Calculated properties

In-Zn-O in the amorphous phase (In:Zn at. ratio 5:1), In atom (neighbours O at 2.01, 2.04, 2.18, 2.28 and 2.31 Å; nearest metal Zn at 3.06 Å; 2.42 Å from the defect) at an O vacancy (charge +2; the missing O was bonded to 3 In and 1 Zn; nearest metals Zn at 2.1 Å, In at 2.4 Å, In at 2.5 Å, In at 2.6 Å and In at 3.1 Å) by HSE06 on r2SCAN geometries (remark: such values missed their lab check, which had only other elements; a learned potential made the glass) -> ¹¹⁵In quadrupolar coupling constant C_Q -474 MHz, η<sub>Q</sub> 0.50
hydroxylated α-Al2O3(0001), with 15.3 bridging OH per nm², band of the Mo-O stretch of O bonded to Al and Mo (one mode per cell) at the reacting site after the step O-MoCl4* + H2O → O-MoCl3(OH)* + HCl (earlier: MoCl5 binds at O-H and loses Cl as HCl), 1.4 nm² cell by rev-vdW-DF2 (remark: not checked against measurements; the product may have lower forms) -> I<sub>IR</sub> per cell (E ⊥ surface) 83 km/mol
AgCl(100) slab, reaction Ag* + Cl* + pyridine(g) → Ag vacancy + AgCl(py)(g) (py = pyridine) at a top Ag atom (originally bonded to 4 Cl), 1.81 nm² supercell by r2SCAN+rVV10 (remark: not checked against measurements; the whole slab distorted, so it may not be the real surface) -> overall energy of reaction per atom etched 1.50 eV
In-Zn-O in the amorphous phase (In:Zn at. ratio 1:5), Zn atom (bonded to 4 O; 3.66 Å from the defect) at an O vacancy (charge 0; the missing O was bonded to 1 In and 3 Zn; nearest metals Zn at 1.6 Å, Zn at 2.1 Å, Zn at 2.3 Å, In at 2.6 Å and Zn at 3.3 Å) by LAK on r2SCAN geometries (remark: such values missed their lab check; a learned potential made the glass) -> ⁶⁷Zn NQCC (C_Q) 16.8 MHz
In-Zn-O in the amorphous phase (In:Zn at. ratio 2:1), In atom (bonded to 6 O; to 5 O without the defect; 2.60 Å from the defect) at interstitial H (charge -1; as a hydroxyl; nearest metals Zn at 2.5 Å, In at 2.6 Å, In at 2.6 Å, Zn at 2.7 Å and In at 2.9 Å) by HSE06 on r2SCAN geometries (remark: such values missed their lab check, which had only other elements; a learned potential made the glass; it may ionize in a larger cell; metals trap two of the electrons, and in HSE06 such forms are almost never as stable as charge +1; includes a lasting rearrangement of the glass) -> ¹¹⁵In quadrupolar coupling constant C_Q -55 MHz
O at an interstitial site near the interface between the WSe<sub>2</sub> monolayer and its amorphous HfO<sub>2</sub> overlayer, 0.2 Å into the monolayer WSe2 from interface 1, bonded to 1 Hf + 1 Se at charge 0, bonded to 3 Hf at charge -2, Fermi level at the VBM of monolayer WSe2, against O2 molecules by r2SCAN+rVV10 (remark: one site in one model; the defect moves or rebonds away from this site; its depth differs with its charge; not checked against measurements) -> formation energy (q = -2) -1.75 eV
monoclinic O<sub>2</sub>Zr (P2<sub>1</sub>/c), complex formed by a Ga substitutional on Zr and a Nb substitutional on Zr, charge +1, spin 1/2, about C1 symmetry, nucleus: Zr with 7 O at 2.04 to 2.31 Å, 2.31 Å from the atom with the most spin by DD-PBE0 on HSE06 geometries (remark: a lower, rearranged state exists; the isotropic part is numerically unsure by about 3 MHz; the isotropic part lacks core polarization) -> isotropic hyperfine parameter a for zirconium-91 9.31 MHz
amorphous In-Ga oxide (In:Ga = 1:2), O atom (bonded to 2 In and 1 Ga; 3.69 Å from the defect) at interstitial H (charge +1; as a hydroxyl; nearest metals Ga at 2.6 Å, Ga at 2.6 Å, Ga at 2.7 Å, Ga at 3.1 Å and In at 3.3 Å) by LAK on r2SCAN geometries (remark: such values missed their lab check; a learned potential made the glass; includes a lasting rearrangement of the glass) -> ¹⁷O NMR quadrupolar coupling parameter C_Q 5.90 MHz
the gas-phase ligand exchange TaI5 + GeH4 → TaHI4 + GeH3I by transition-state theory with Eckart tunneling on PW6B95-D3(BJ)//ωB97X-D3(BJ) (remark: not checked against measurements) -> log10 of the bimolecular rate constant in cm³/(molecule·s) at 100 °C (high-pressure limit) -22.7, log10 of the bimolecular rate constant in cm³/(molecule·s) at 200 °C (high-pressure limit) -20.8, log10 of the bimolecular rate constant in cm³/(molecule·s) at 300 °C (high-pressure limit) -19.5, log10 of the bimolecular rate constant in cm³/(molecule·s) at 400 °C (high-pressure limit) -18.5
NbSi<sub>2</sub> (P6<sub>2</sub>22), C40 phase, under uniaxial tensile stress along [10-10] by RPBE (remark: not checked against measurements) -> nominal tensile strain at the stress maximum 15 %
bixbyite In2O3 (Ia-3), Ti on In's site next to a vacancy of O, on the In site with 6 O neighbours at a mean 2.19 Å, net spin 1 μB at charge +2 and 0 μB at charge +1, in a metastable form at charge +1 by DD-r2SCAN (remark: a lower state was found; one charge is never the lowest (negative U); the pair isn't bound at some charges; the host also self-traps holes; such values missed their lab check) -> emission FWHM at 0 K for hole capture in charge state +1 0.40 eV
InP(110)-supported Pt_2 cluster (bare support), lowest-energy structure found, surface reactions included by HSE06+D3(BJ)//r2SCAN+rVV10 (remark: the same calculation in r2SCAN+rVV10 missed its lab check; may include a change of the surface itself; an atom lies within the surface; it reacts with the surface, and a lower structure may well be missing) -> binding energy per atom relative to free atoms (positive = bound) 5.39 eV
BP (F-43m), substitutional N on the P site at the P-core 30° Shockley partial, Burgers vector 1/6⟨112⟩, line along ⟨110⟩, glide plane (111), core structure: glide set, with its core atoms paired along the line, one defect per 12.8 Å of line by r2SCAN (remark: this method missed its lab check in Si) -> defect–dislocation interaction energy at defect charge q = 0, with attraction counted as positive 0.73 eV
bare Mo(100) following bromine adsorption, 5.1 × 10¹⁴ cm⁻² Br added, reaction Br(g) → Br(surface), 0.79 nm² supercell by rev-vdW-DF2//r2SCAN+rVV10 (remark: r2SCAN+rVV10 missed its lab check; r2SCAN+rVV10's magnetism here may be an artefact) -> average reaction energy from zero to this coverage -4.19 eV
reaction ScBr* + H* → Sc* + HBr* on Sc/Si-terminated ScSi(010) (axes c < a < b) by optB88-vdW//rev-vdW-DF2 (remark: this method puts whole depositions too far uphill) -> energy change of the surface reaction, each species adsorbed on its own 3.18 eV
fluorinated (-111) facet of m-ZrO<sub>2</sub> carrying 18.0 F per square nanometre, reaction Zr* + 4 F* + CH3OH(g) → Zr vacancy + ZrF3(OCH3)(g) + HF(g) at a top Zr atom (originally bonded to 6 F; already out on the surface, 6.4 Å from its lattice site), reconstructed surface, 1.33 nm² cell by RPBE//r2SCAN+rVV10 (remark: r2SCAN+rVV10 missed its lab check on which materials etch; the surface has many rebuilt forms, and lower ones may exist; the surface is metastable, as it has a lower form) -> overall energy of reaction per atom etched 1.32 eV
amorphous InGaZnO_x (In/Ga/Zn molar ratio 1/4/1), O atom (bonded to 1 In and 2 Ga; 3.55 Å from the defect) at an O vacancy with one H 2.6 Å away (charge -1; as H on metal; the missing O was bonded to 1 In and 2 Ga; the metals nearest to the vacant site are Ga at 1.4 Å, In at 1.9 Å, Ga at 2.1 Å, Zn at 3.1 Å and Ga at 3.4 Å) by r2SCAN (remark: such values missed their lab check; a learned potential made the glass; metals trap two of the electrons, and in HSE06 such forms are almost never as stable as charge +1) -> ¹⁷O NMR quadrupolar coupling parameter C_Q 5.40 MHz, η<sub>Q</sub> 0.19
amorphous In-Ga-Zn oxide (In:Ga:Zn = 1:1:4), Zn atom (bonded to 5 O; 3.94 Å from the defect) at an O vacancy (charge 0; the missing O was bonded to 1 Ga and 2 Zn; nearest metals Ga at 1.5 Å, Zn at 1.7 Å, Zn at 2.2 Å, Zn at 3.1 Å and Zn at 3.2 Å) by r2SCAN (remark: not checked against measurements; a learned potential made the glass; with the core hole its sign may differ) -> Zn 1s BE shift (initial state only) vs. mean Zn BE of the defect-free film 0.22 eV, initial-state Zn 1s core-level shift (CLS) from the same atom's binding energy in the pristine structure 0.08 eV
TiSi<sub>2</sub>(C54)(001), rearranged from the bare surface, at 7.7 adsorbed N per nm², reaction 1/2 N2(g) → N(surface), 1.57 nm² supercell by r2SCAN+rVV10 (remark: not checked against measurements; a rebuilt layer, which a real surface needn't reach) -> average reaction energy from zero to this coverage -1.65 eV, mean ΔE<sub>rxn</sub> from 5.1 nm⁻² up to this coverage -1.58 eV
wurtzite InN (P63mc), Ta on In's site, charge +2, no free-carrier scattering, 1e20 defects/cm³ by r2SCAN + T-matrix and Boltzmann transport (remark: this method missed its lab check on dopants that give free carriers; the defect's scattering is probably a little low) -> average phonon-defect scattering rate at 0.5 THz due to force-constant changes only 0.0075 ns⁻¹, average phonon-defect scattering rate at 1 THz due to force-constant changes only 0.14 ns⁻¹, average phonon-defect scattering rate at 1.5 THz due to force-constant changes only 0.89 ns⁻¹, average phonon-defect scattering rate at 2 THz due to force-constant changes only 3.5 ns⁻¹, average phonon-defect scattering rate at 3 THz due to force-constant changes only 27 ns⁻¹, average phonon-defect scattering rate at 4 THz due to force-constant changes only 48 ns⁻¹
a bilayer of GaSe-type GaInS2 (S-Ga-In-S from the bottom) on SnS2 with its upper layer shifted 5/6 of the cell's long diagonal from AbC CbbC stacking, sites lettered from the bottom, anions in capitals, strained to a common lattice, AbC AccA is at 1/3 by r2SCAN+rVV10 (remark: not checked against measurements) -> energy relative to AbC AccA stacking 47.80 meV per unit cell, interlayer separation measured between the facing planes of atoms 3.507 Å, potential step (top vacuum minus bottom vacuum) -415.7 mV
C<sub>96</sub>H<sub>54</sub> model of a-C:H at 36 at% H, reaction C=C + NH3 → C(NH2)-CH of one molecule with one C=C bond, at one 1.35 Å bond picked for a low transition state and for a low product, with the attacked C bonded to 1 H and 2 C, and the double bond's other C to 1 H and 2 C at angles of 118° and 126° to the bond by PBE0-D3(BJ) on r2SCAN+rVV10 geometries (remark: not checked against measurements; the glass is a bond-switching model) -> energy of the unreacted molecule adjacent to the bond vs. the isolated molecule and guest-free glass -0.41 eV
Mg-doped rock-salt SrO (2 Mg replacing Sr in 16 formula units), single SQS, zero stress, space group Cm, pseudocubic a ≤ b ≤ c by LDA (remark: the same calculation in r2SCAN+rVV10 missed its lab check) -> frequency of the soft mode polarized along a 59 1/cm, soft-mode frequency along the b axis 224 1/cm, soft-mode frequency along the c axis 224 1/cm, soft-mode dielectric strength normalised to the sum over all polar phonons (E ∥ a) 0.50, relative weight of the soft mode in the phonon part of the permittivity (E ∥ b) 0.14, fractional soft-mode contribution to ε<sub>ion</sub> along c 0.14
equilibrium [Ca(C<sub>2</sub>H<sub>5</sub>O<sub>7</sub>P<sub>2</sub>)(H<sub>2</sub>O)<sub>6</sub>]⁻ ⇌ [Ca(C<sub>2</sub>H<sub>4</sub>O<sub>7</sub>P<sub>2</sub>)(H<sub>2</sub>O)<sub>5</sub>]²⁻ + H<sub>2</sub>O + H⁺ in aqueous solution, ligand, in any protonation state: 1-hydroxyethane-1,1-diphosphonate by ωB97M-V/C-PCM//B3LYP-D4 with no outer waters and a literature proton hydration energy (remark: the same calculation in ωB97M-V/SMD missed its lab check) -> pKa (25 °C) 11.9
wurtzite AlN with Mg on 8.33% of the cation sites and Zr on 8.33% of the cation sites, (0001) film at -1% biaxial strain, one quasi-random Al40Mg4Zr4N48 cell, uniform polarization reversal through the layered hexagonal structure by r2SCAN (remark: the same calculation in r2SCAN+rVV10 missed its lab check; real films switch at far lower fields) -> intrinsic E<sub>c</sub> from the steepest slope of the path (forward) 33.4 MV/cm, intrinsic coercive field for backward switching, from the steepest slope of the energy path 32.9 MV/cm
SiF<sub>2</sub> on Pt(111) by r2SCAN+rVV10//rev-vdW-DF2 (remark: the same calculation in rev-vdW-DF2 missed its lab check) -> E<sub>ads</sub> (negative if bound) -3.97 eV, E<sub>form</sub> (ref. HF(g), SiH<sub>4</sub>(g), H<sub>2</sub>(g)) -4.83 eV
cassiterite (O<sub>2</sub>Sn), complex formed by a Sb substitutional on Sn and a Zn substitutional on Sn, charge +1, spin 1, about C1 symmetry, nucleus: O with 2 Sn at 2.14 to 2.16 Å and 1 Zn at 2.29 Å, with the most spin by r2SCAN on HSE06 geometries (remark: in a test radical the isotropic part was over 25% off the all-electron value) -> isotropic hyperfine interaction with the oxygen-17 nucleus -48.9 MHz, A<sub>dip</sub>(¹⁷O) (A∥ = A<sub>iso</sub> + 2A_dip) -61.3 MHz
rutile TiO2 (P42/mnm), Os on Ti's site, charge +1, spin 3/2, about D2h symmetry, nucleus: Os with 6 O at 1.94 to 1.96 Å, part of the defect and with the most spin by r2SCAN on HSE06 geometries (remark: transition-metal guests' couplings missed their lab check; the orbital term is left out, and may be large; the isotropic part lacks core polarization; in a test radical the isotropic part was over 25% off the all-electron value) -> b(¹⁸⁹Os) (with A∥ = a + 2b) -1.63 MHz
ordered Ga<sub>0.875</sub>Al<sub>0.125</sub>As (F-43m), La substitutional on Al, ordered phase of the alloy by r2SCAN -> lanthanum Bader net charge at a total defect charge of 0 1.57 e
diamond-cubic Ge, Pt on a lattice site, lowest-energy configuration for each charge state by DD-r2SCAN (remark: the spin is unsure) -> minimum principal component of the elastic dipole tensor for q = 0 (positive = expansive) -4.6 eV, P<sub>2</sub> (q = 0), elastic dipole tensor eigenvalue with P<sub>1</sub> ≤ P<sub>2</sub> ≤ P<sub>3</sub> (positive for expansion) -4.6 eV, elastic dipole tensor, max. principal value (q = 0, > 0 for expansion) 7.3 eV
vapor-phase exchange reaction of SiH(CH<sub>3</sub>)<sub>2</sub>(N(CH<sub>3</sub>)<sub>2</sub>) with AlH<sub>3</sub> producing SiH<sub>2</sub>(CH<sub>3</sub>)(N(CH<sub>3</sub>)<sub>2</sub>) and AlH<sub>2</sub>(CH<sub>3</sub>) by ωB97M-V//ωB97X-D3(BJ) (remark: not checked against measurements) -> ΔH<sub>rxn</sub> at 298 K 3.5 kJ mol⁻¹, Gibbs free energy change for the reaction at 100 °C and 1 bar -4.7 kJ mol⁻¹, Gibbs free energy change for the reaction at 200 °C and 1 bar -6.5 kJ mol⁻¹, Gibbs free energy change for the reaction at 300 °C and 1 bar -8.2 kJ mol⁻¹, Gibbs free energy change for the reaction at 400 °C and 1 bar -9.9 kJ mol⁻¹
vapor-phase conversion of RhH(CO)<sub>3</sub> into RhH<sub>2</sub>(GeH<sub>3</sub>)(CO)<sub>3</sub> via GeH<sub>4</sub> oxidative addition by PBE0-D3(BJ)//ωB97X-D3(BJ) (remark: the same calculation in ωB97M-V missed its lab check on transition metals' reaction enthalpies) -> ΔH<sub>rxn</sub> at 298 K -61.3 kJ mol⁻¹